Computed values

PBEsol predicts that Mg2PtAg (space group Cmmm, no. 65) (remark: doubtful: it relaxed to a cell whose proportions differ from the given one's by over 8%) has a Drude plasma energy ħω_p along the c axis of 5.296 eV, a product of resistivity and electron mean free path, averaged over directions of 10.46 10⁻¹⁶ Ω m², a (ρλ)_ab of 8.993 10⁻¹⁶ Ω m², a ρλ product along [001] of 15.56 10⁻¹⁶ Ω m², a polycrystalline Poisson's ratio ν (Hill average) of 0.364 and a polycrystalline longitudinal sound velocity of 3.991 km s⁻¹.